Computed values

PET-OMat-S (machine-learned potential) gives CSi4 (space group C2/m, #12) an atomic volume of 16.0 Å³ per atom.
GGA-PBEsol gives NiRuSi4 (space group R-3m, #166) a unit-cell parameter a of 3.862 angstrom, a c of 19.38 angstrom, a density of 5.416 g cm⁻³, an average nearest-neighbor distance of 2.352 angstrom, a shortest Ru nearest-neighbour distance of 2.406 angstrom and a first-shell Ru bond distance (max.) of 2.443 angstrom.
TPSS predicts that ordered W0.25Mo0.75 (space group C2/m, #12) (chemically ordered, R-3m) has an average DOS within approximately ±0.4 eV of the Fermi level of 0.600 states/eV per atom.
RPBE predicts that Ga2CS (space group R-3m) has a N(EF) of 0.304 states/eV per atom and an average electron speed at the Fermi level of 6.360 10⁵ m/s.
GGA-PBEsol gives copper nickel tin selenide (space group I-4, #82) ((110)-plane biaxial strain: +0.5%) an atomic volume of 21.5 Å³ per atom.
GGA-PBEsol gives HgPtAs2 (space group R3m) an average DOS within approximately ±0.2 eV of the Fermi level of 0.529 states/eV per atom and an average electron speed at the Fermi level of 6.135 10⁵ m/s.
MACE-MPA-0 (machine-learned potential) gives NiCu2O4 (space group Imma, #74) ((001)-plane biaxial strain: -1.5%) (remark: doubtful: it relaxed to a cell whose proportions differ from the given one's by over 8%) an atomic volume of 10.1 Å³ per atom.
GGA-PBE predicts that Nb3HfN4 (space group R-3m, #166) has an average DOS within approximately ±0.2 eV of the Fermi level of 0.398 states/eV per atom.